Calculated properties

| crystal | case | method | remark | net atomic charge on the attacked Nb (Bader) [e] | AIM charge on the departing oxygen atom [e] | Bader charge on the S atom of the molecule [e] | net Bader charge on the transferring H [e] |
|---|---|---|---|---|---|---|---|
| amorphous Nb$_2$O$_5$ network | reaction Nb-O + H2S → Nb-SH + H-O of one molecule with one Nb-O bond, at one 2.01 Å bond picked as typical, with the attacked Nb bonded to 5 O, and the leaving O to 2 Nb at an angle of 141° to the bond, at the transition state | r2SCAN+rVV10 | a learned potential made the glass; the attacked bond doesn't fully break | 2.77 | -1.16 | -0.36 | 0.45 |